Calculated properties

GGA-PBEsol run on Co2HfIr2Sc2Zr (#115) finished: volume per atom = 15.9 Å^3/atom
GGA-PBEsol run on CoFe2Ni (#8), neutral antisite Fe on the Ni sublattice (Fe_Ni), 36-atom supercell, referenced to the pure elements finished: defect formation enthalpy ΔH_f = -0.02 eV
r²SCAN run on (100) CuGe2MnSr surface (#119), film 4.2 angstroms in thickness finished: E_vac − E_F = 3.14 eV
optB88-vdW run on (110) AlLa3Zn2 surface (#123), film 7.8 angstroms in thickness (remark: doubtful: it includes the strain energy of another functional's geometry) finished: surface energy = 0.91 J/m^2
GGA-PBEsol run on Al5Co4Ir (#65), neutral Al vacancy defect (Vac_Al) (next to 4 Co and 4 Ir), cell size N_atoms = 40 finished: average outward movement of the atoms coordinating the defect site = -0.030 Å, largest displacement magnitude among host-lattice atoms = 0.052 Å
SCAN+rVV10 run on (10-10) PPd6Sb2 surface (#189), film 12.0 angstroms in thickness finished: N(E) within ~0.2 eV of E_F = 0.444 states/eV per atom
LDA run on InGaSe2 (P3m1), neutral Se vacancy (site 2 of 4), 32-atom cell, from the pure elements (remark: doubtful: it includes the strain energy of another functional's geometry) finished: defect formation enthalpy ΔH_f = 2.18 eV
SOGGA11 run on BaCrO7P2 (#2), Ga on the Cr site (Ga_Cr), 1 in every 4 substituted finished: net spin magnetic moment per cell = 13 Bohr magnetons, maximum atom-resolved spin moment = 3.713 Bohr magnetons
r²SCAN run on (100) As2BaMgSn surface (#36), film 4.5 angstroms in thickness (remark: doubtful: it includes the strain energy of another functional's geometry) finished: surface energy = 0.46 J/m^2
HSE12 run on (10-10) AsHf2 surface (#189), film 12.5 angstroms in thickness finished: theoretical band gap = 0.00 eV
r²SCAN run on Ta2Co3Si (P63/mmc), Ga substituting for Si, 1 in 6 finished: lattice constant a = 4.810 Å, c-axis lattice parameter = 7.522 Å, average bond length at the dopant site (6 nearest neighbors) = 2.407 Å, relative change in volume per atom = 0.567 %
v2-sregTM run on (101) Pd2Sc3Zr surface (#123), film 12.6 angstroms in thickness (remark: doubtful) finished: N(E) within ~0.2 eV of E_F = 1.055 states/eV per atom
GGA-PBEsol run on (010) AgCrSe3Sn surface (#63), film 7.2 angstroms in thickness finished: average nearest-neighbour interatomic distance = 2.514 Å, distance between the top and bottom atomic planes of the slab = 5.194 Å, minimum distance between any two atoms = 2.418 Å
r²SCAN run on TaNb4Ga3 (C2/c), neutral Ta vacancy, 32-atom cell finished: N(E) within ~0.4 eV of E_F = 0.593 states/eV per atom
r²SCAN run on TiAg2Cu3Al4 (Cm), (010) surface, 6.2 Å film finished: average nearest-neighbour interatomic distance = 2.527 Å, distance between the top and bottom atomic planes of the slab = 4.769 Å, minimum distance between any two atoms = 2.397 Å
r²SCAN run on Cu3O6Ru (#148), Mn on the Ru site (Mn_Ru) (site 1 of 2), 1 in every 4 substituted finished: lattice constant a = 8.658 Å, c-axis lattice parameter = 9.162 Å, average bond length at the dopant site (6 nearest neighbors) = 1.901 Å, relative change in volume per atom = -1.484 %